| Compound | Symmetry | Case | Method | Remark | Result |
|---|---|---|---|---|---|
| FePTe3 | - | 2D sheet | DFT (PBEsol) | - | calculated energy of the lowest unoccupied state relative to the highest occupied state 0.000 eV |
| cesium hexachlorostannate | Fm-3m | neutral Sn-site vacancy, 36-site supercell | HSE06@PBE | - | calculated energy of the lowest unoccupied state relative to the highest occupied state 2.258 eV; M_tot per cell 4 μB; largest local spin magnetic moment μ_spin 0.389 μB |
| Si4C3Ge | I-42m | neutral antisite C on the Si sublattice, 32-site supercell | DFT (PBE) | - | calculated energy of the lowest unoccupied state relative to the highest occupied state 0.023 eV |
| ordered Si0.5Sn0.5 | Imm2 | neutral Sn-site vacancy (site 1 of 3), 30-site supercell | r2SCAN meta-GGA | - | calculated energy of the lowest unoccupied state relative to the highest occupied state 0.000 eV |
| Si7Ge | Cm | Ga substituting for Ge, 1 in 4 | GFN1-xTB (tight binding) | - | calculated energy of the lowest unoccupied state relative to the highest occupied state 0.000 eV |
| GeSi2O6 | C2 | substitutional N impurity at the O site (site 3 of 3), dopant: N, 16.7% | HSE06@PBE | - | calculated energy of the lowest unoccupied state relative to the highest occupied state 2.655 eV; M_tot per cell 1 μB; largest local spin magnetic moment μ_spin 0.299 μB |
| Hf2ZrS5Se | P3m1 | substitutional As impurity at the S site (site 4 of 5), 1 out of 20 | r2SCAN+rVV10 | - | calculated energy of the lowest unoccupied state relative to the highest occupied state 0.000 eV |
| silver copper oxide AgCu7O4 | P2/m | neutral Ag interstitial, 24-site supercell | DFT (PBEsol) | - | calculated energy of the lowest unoccupied state relative to the highest occupied state 0.000 eV |
| trigonal selenium | - | substitutional Sb, dopant: Sb, 5.56% | PBE+D3 | - | calculated energy of the lowest unoccupied state relative to the highest occupied state 0.000 eV |
| Cs2SnBr2I4 | I4/mmm | substitutional Te impurity at the Br site, 1 out of 8 | PBE0 | - | calculated energy of the lowest unoccupied state relative to the highest occupied state 0.599 eV; largest local spin magnetic moment μ_spin 0.918 μB |
| tin silicide SnSi2 | Cm | - | DFT (PBE) | - | calculated energy of the lowest unoccupied state relative to the highest occupied state 0.032 eV |
| ordered In0.5Ga0.5Sb0.5As0.5 | P3m1 | neutral In-site vacancy, 36-site supercell | WC | - | calculated energy of the lowest unoccupied state relative to the highest occupied state 0.000 eV |
| SiGe | Imm2 | As substituting for Ge (site 1 of 5), 20% As | vdW-DF-C09 | - | calculated energy of the lowest unoccupied state relative to the highest occupied state 0.000 eV |
| 2H-molybdenum diselenide | - | neutral Mo-site vacancy, 24-site supercell | revTPSS | - | calculated energy of the lowest unoccupied state relative to the highest occupied state 0.000 eV |
| yttrium scandium nitride YScN2 | P4/mmm | substitutional C impurity at the N site (next to 4 Sc and 2 Y), 1 out of 16 | r2SCAN meta-GGA | - | calculated energy of the lowest unoccupied state relative to the highest occupied state 0.000 eV |
| ordered In0.75Ga0.25P | R3m | substitutional Si impurity at the Ga site, 1 out of 4 | DFT (PBE) | - | calculated energy of the lowest unoccupied state relative to the highest occupied state 0.000 eV |
| ordered W0.75Mo0.25O3 | Pmm2 | substitutional vanadium impurity at the W site (site 1 of 2), 1 out of 6 | DFT (PBEsol) | - | calculated energy of the lowest unoccupied state relative to the highest occupied state 0.000 eV |
| Fe2Se3O9 | P63/m | neutral Fe-site vacancy, 28-site supercell | HSE06 hybrid DFT | not the ground state | calculated energy of the lowest unoccupied state relative to the highest occupied state 1.189 eV; M_tot per cell 10 μB; largest local spin magnetic moment μ_spin 4.197 μB |
| ordered W0.5Mo0.5Te2 | P-6m2 | substitutional Bi impurity at the W site, -1.6% (0001) epitaxial strain, dopant fraction 1/4 | rev-vdW-DF2 | - | calculated energy of the lowest unoccupied state relative to the highest occupied state 0.000 eV |
| zinc hafnium oxide Zn2HfO4 | I41/amd | substitutional N impurity at the O site, 1 out of 16 | DFT (PBEsol) | - | calculated energy of the lowest unoccupied state relative to the highest occupied state 0.000 eV |
| ilmenite-type MnNiO3 | - | substitutional Mg impurity at the Mn site, dopant: Mg, 25% | PW91 | not the ground state | calculated energy of the lowest unoccupied state relative to the highest occupied state 0.000 eV |
| GeSi5 | Pm | substitutional Ga impurity at the Si site (site 1 of 10), dopant: Ga, 10% | rev-vdW-DF2 | - | calculated energy of the lowest unoccupied state relative to the highest occupied state 0.000 eV |
| sodium molybdenum selenide NaMo3Se3 | P63/m | substitutional Li impurity at the Na site, 1 out of 4 | GFN1-xTB (tight binding) | - | calculated energy of the lowest unoccupied state relative to the highest occupied state 0.000 eV |
| ordered Cd0.5Hg0.5S0.5Se0.5 | R3m | substitutional Te impurity at the Se site, 1 out of 7 | PBE+D3 | - | calculated energy of the lowest unoccupied state relative to the highest occupied state 0.063 eV |
| Sn3S2Se | P-3m1 | - | DFT (PBEsol) | doubtful: the k-points may have missed a band edge, or a crossing of bands | calculated energy of the lowest unoccupied state relative to the highest occupied state 0.192 eV; calculated largest spacing between adjacent energy levels near the Fermi level 0.200 eV |
| Ba2PbSnO6 | C2/m | neutral O vacancy (4-fold site), 30-atom cell | DFT (PBE) | - | calculated energy of the lowest unoccupied state relative to the highest occupied state 0.458 eV |
| indium gallium aluminum nitride InGaAlN3 | P3m1 | substitutional Ge impurity at the N site (next to 1 Ga and 3 In), 1 out of 18 | HSE06+D3(BJ) | - | calculated energy of the lowest unoccupied state relative to the highest occupied state 0.000 eV |
| ε-FeSi | P213 | neutral Si vacancy, 32-atom cell | DFT (PBE) | - | calculated energy of the lowest unoccupied state relative to the highest occupied state 0.000 eV |
| cesium lutetium sulfide CsLuS2 | P63/mmc | neutral Lu-site vacancy, 32-site supercell | HSE06 hybrid DFT | - | calculated energy of the lowest unoccupied state relative to the highest occupied state 0.000 eV |
| ordered Ga0.4In0.6As | Cm | neutral As-site vacancy (site 4 of 5), 40-site supercell | PBEsol+D3(BJ) | - | calculated energy of the lowest unoccupied state relative to the highest occupied state 0.000 eV |
| Pb6S5Se | P2/m | neutral S vacancy (site 3 of 3), 24-atom cell | DFT (PBEsol) | - | calculated energy of the lowest unoccupied state relative to the highest occupied state 0.000 eV |
| MoSTe | P-3m1 | - | HSE03 | doubtful: the step to a band edge, which was taken from another method's bands, may not hold here | calculated energy of the lowest unoccupied state relative to the highest occupied state 0.000 eV |